Computed values

gas-phase reaction Al(CH3CH(CH2)CH3)2(MeCp) → Al(CH3CH(CH2)CH3)(MeCp)(CH3) + CH3CHCH2 / r2SCAN+rVV10//PBE0-D3(BJ) (remark: not checked against measurements) / enthalpy of reaction at 298 K: 83.7 kJ/mol
monoclinic HfO2 (P21/c), interstitial Mo, charge +1, spin 1/2, about C1 symmetry, nucleus: O with 1 Mo at 2.10 Å and 3 Hf at 2.10 to 2.18 Å, 2.1 Å from the atom with the most spin / HSE06 / isotropic hyperfine parameter a for ¹⁷O: 0.13 MHz / anisotropic ¹⁷O hyperfine coupling constant b (A∥ = a + 2b): -2.97 MHz / nuclear quadrupole coupling constant of ¹⁷O: -2.04 MHz / η_Q: 0.76 / local spin population from Voronoi analysis: 0.023 electrons / p contribution to the site's PAW-sphere spin magnetisation: 0.005 electrons
interfacial Zr in the Cu(111)/Si₃N₄(0001) coincidence interface (beta polymorph of Si₃N₄), area per solute 0.50 nm², supercell with 9:1 surface cells, rotation angle 0°, in-plane strains in Si₃N₄ of -0.3% and -0.3% / PBEsol (remark: the same calculation in r2SCAN missed its lab check; an idealized interface, with no sites tried inside the Si3N4; the conductor would break within itself first; the fracture surfaces are metastable) / Δ(2γ_int) per solute atom in the Rice-Wang model, solute on the Cu fracture surface (negative = embrittling): 0.76 eV
alpha-quartz silica, N substitutional on O adjacent to an As substitutional on Si, lowest-energy configuration for each charge state / HSE06 (remark: not checked against measurements) / Ω_rel at q = 0: -1.4 Å^3 / formation energy sensitivity to equibiaxial tensile strain in the (001) plane for the defect with charge 0, ∂E_form/∂ε: 8 meV/% / strain derivative of the defect formation energy for uniaxial stress along [100] (tensile strain positive), charge state 0, minimum over defect orientations: -1 meV/% / rate of change of the formation energy with uniaxial-stress tensile strain along [100], q = 0, highest value over orientations: 12 meV/%
Ti surface vacancy on FeB-structured TiSi(010) with mixed Si–Ti termination, unreconstructed / r2SCAN (remark: not checked against measurements; may include the magnetism of the slab's underside; uses lower magnetic states in which it wasn't relaxed; this ideal face wouldn't be stable in equilibrium) / Vineyard frequency prefactor, hop along [001]: 64 THz / imaginary frequency at the top of the migration barrier along [001], given as a positive number: 2.5 THz
MoOCl₃* → MoOCl₂* + Cl* on the Mo/N-terminated β-Mo₂N(001) surface / r2SCAN+rVV10//rev-vdW-DF2 (remark: the same calculation in rev-vdW-DF2 missed its lab check; may include the slab's own magnetism; it probably has a faster way to split) / forward barrier E_a,fwd, referenced to the adsorbed reactant: 0.22 eV / E_a,app (from the gas-phase reactant): -5.86 eV
zinc-blende aluminum arsenide, vacancy on the As sublattice, lowest-energy configuration for each charge state / HSE06 (remark: not checked against measurements) / defect level E(+3/+1) − E_v, hydrostatic strain with ΔV/V₀ = -1.5%: 0.224 eV / defect level E(+3/+1) − E_v, hydrostatic strain with ΔV/V₀ = +1.5%: 0.445 eV / thermodynamic transition level +3/+1 above the valence band edge for -2% biaxial strain on (001), in the most stable defect orientation: 0.111 eV / thermodynamic transition level +3/+1 above the valence band edge for +2% biaxial strain on (001), in the most stable defect orientation: 0.368 eV / defect level E(+3/+1) − E_v in the most stable orientation, uniaxially stressed along [110] to +1% strain: 0.343 eV
anatase cell of 8 TiO₂ units with 2 La and 1 W occupying Ti positions, stress-free P1 structure, lowest-energy arrangement identified, parent anatase axes, a ≤ b / PBEsol on r2SCAN+rVV10 geometries (remark: not checked against measurements; the anatase cell is probably only metastable; the anatase cell is partly reconstructed) / a-axis Born effective charge averaged over the Ti atoms: 5.81 e / mean Born effective charge Z*_bb of Ti: 5.58 e / site-averaged BEC of Ti along c: 4.51 e / a-axis Born effective charge averaged over the La atoms: 4.43 e / mean Born effective charge Z*_bb of La: 4.97 e / site-averaged BEC of La along c: 4.88 e
Ce:HfO₂ (monoclinic P21/c, 12.5% cation substitution, dopants clustered on adjacent sites), Hf₂₈Ce₄O₆₄ supercell, cell shape and volume relaxed to zero stress / HSE06 (remark: not checked against measurements) / mean electronic dielectric constant: 4.40
the intermediate in the aqueous cleavage of the Si-O bond of Si(OH)3-OSO2OH (a cluster model of SiO2 in sulfuric acid) by OH⁻, 3 further explicit waters, etchant at 1 mol/L, associative path; at this point: adduct / ωB97M-V/SMD//B3LYP-D4 / WBI(Si–O_leaving): 0.50 / intrinsic atomic orbital (IAO) charge on the Si center: 1.88 e / intrinsic atomic orbital (IAO) charge of the departing oxygen: -0.96 e
F-transfer step from adsorbed BF₂ to the Rh(211) surface, BF₂* → BF* + F* / RPBE//rev-vdW-DF2 / forward barrier E_a,fwd, referenced to the adsorbed reactant: 0.91 eV
gaseous Mo(CO)4(PF3)⁺, doublet, cation of: tetracarbonyl(trifluorophosphine)molybdenum / ωB97X-D3(BJ) / widest C–Mo–P angle: 179 degrees
beta-gallium oxide (C2/m, monoclinic), Li substitutional on Ga, Ga site surrounded by 4 O atoms averaging 1.84 Å away, m_tot(q = 0) = 2 μB, m_tot(q = -1) = 1 μB / HSE06 (remark: the carrier changes its orbital on the way; such barriers missed their lab check, and real ones can be far lower) / non-radiative electron-capture barrier by Marcus theory, starting from charge state 0: 0.68 eV
diamond cubic silicon, lattice vacancy adjacent to substitutional Sb, charge 0, spin 1/2, about Cs symmetry, nucleus: Si with 4 Si at 2.34 to 2.38 Å, 5.92 Å from the atom with the most spin, mean of 2 alike / DD-PBE0 on HSE06 geometries (remark: the ground state is unsure; the isotropic part lacks core polarization) / isotropic ²⁹Si hyperfine parameter A_iso: -10.9 MHz / ²⁹Si anisotropic hyperfine parameter b (with A∥ = a + 2b): -2.85 MHz
WO₂I₂ on the (110) surface of tungsten / detailed balance with unit sticking on rev-vdW-DF2 (remark: this method missed its lab check on binding energies; some starts fell apart, so it may be short-lived) / log₁₀ of the desorption rate coefficient in s⁻¹ at 200 °C: -38.4 / log₁₀ of the desorption rate coefficient in s⁻¹ at 300 °C: -28.5 / log₁₀ of the desorption rate coefficient in s⁻¹ at 400 °C: -21.6
transition state of the gas-phase oxygen transfer Rh(acac)(CO) + N2O → RhO(acac)(CO) + N2, triplet path; acac: acetylacetonate / ωB97X-D3(BJ) / unsigned imaginary frequency ν_i: 205 cm-1 / Rh–N bond length (additional bond between the reactants): 2.43 Å / Rh-N MBO (additional reactant–reactant bond): 0.32 / net charge of the first reactant fragment from Hirshfeld population analysis: 0.36 e / N_α − N_β on the first reactant fragment: 0.99
cobalt (Fm-3m, cubic), H trapped at a vacancy, ferromagnetic, H with 5 Co neighbors / RPBE / nearest H–Co separation: 1.80 Å / off-center displacement of H from the vacancy at the nearest ideal Co site: 1.54 Å
OH- and NH-terminated β-Si₃N₄(0001) (6.0 OH/nm², 6.0 NH/nm²), Mo(C6H6)2 adsorbed, 1.50 nm² slab cell, gas phase at 10 Pa / transition-state theory on r2SCAN+rVV10 (remark: not checked against measurements; a structure isn't fully relaxed; the slab has a lower form) / log10 θ_mol,eq (fractional, non-reactive) at 250 °C: -6.9
CH₃CCHC(CH₂)O(a) → CH₃CCHCCH₂(a) + O(a) on the Al-terminated (001) face of θ-CuAl₂ / harmonic transition-state theory on rev-vdW-DF2 (remark: this method missed its lab check on barriers) / log10 k_fwd (s⁻¹) at 200 °C: 3.7 / log10 k_fwd (s⁻¹) at 300 °C: 5.5 / log10 k_fwd (s⁻¹) at 400 °C: 6.8 / lg(k_rev/s⁻¹) at 300 °C, site-normalised, unit coverages: -6.4
amorphous Al2O3, one Kr atom, at one cell's bottleneck, centred 1.73 Å from the nearest atom of the undisturbed glass, closest contact Kr to O 2.57 Å / r2SCAN+rVV10 (remark: a learned potential made the glass; bonds of the glass change; the gas only turns or shifts at the saddle; one of the path's saddles is unconfirmed, so the barrier may be too low; a lower path may be missing) / diffusion jump length λ: 0.6 Å / maximum host-atom displacement between the endpoints of the migration step: 2.2 Å / activation energy for that single hop out of the shallower well (coarser computational settings): 1.98 eV / ΔE‡ for that one hop from the deeper to the shallower site (coarser settings): 2.38 eV
Cu_3 cluster on monolayer MoSe₂, lowest-energy 2D structure, lying flat / r2SCAN+rVV10 / r_min(Cu-Cu) within the cluster: 2.29 Å / minimum distance to surface Se atoms: 2.31 Å / Q_Bader of the cluster: 0.42 e / net Hirshfeld spin moment of the cluster: 0.3 μ_B / adhesion energy relative to the free cluster frozen in its supported geometry (positive = bound): 2.27 eV
gas-phase DEA reaction WOCl₄ + e⁻ → WOCl₃ + Cl⁻ / CCSD(T)//ωB97X-D3(BJ) (remark: not checked against measurements; some of this molecule's thresholds have a large triples correction) / thermodynamic threshold energy at 0 K: -0.65 eV
amorphous WO3 with 4.1 OH per nm² (a model of tungsten's native oxide), reaction O-H* + HfCl4 → O-HfCl3* + HCl at a full inhibitor layer of (dimethylamino)trimethylsilane (bound by SiMe3(NMe2) + H* → SiC3H9* + C2H7N; 2.7 per nm²), 1.46 nm² cell / ωB97M-V//r2SCAN+rVV10 (remark: not checked against measurements; from a constrained structure, not a true saddle; one patch of a glass that a learned potential made; the true top may be higher) / apparent barrier (transition state vs. separated reactants): 1.12 eV / reaction barrier from the adsorbed state: 1.60 eV / shift of the transition-state energy by the inhibitor, inhibited less uninhibited surface, each at its best site: 1.84 eV
H-covered Si(001)-2×1, with its top three layers of Ge, reaction H* + H* → H2(g) (recombinative desorption; both atoms leave one Ge atom) with both atoms from the first of two neighbouring top atoms that aren't dimerised (GeH-H and GeH-H), in-plane supercell area 2.36 nm² / rev-vdW-DF2//r2SCAN+rVV10 (remark: not checked against measurements; includes a rearrangement after desorption) / desorption energy of the gaseous product: -0.27 eV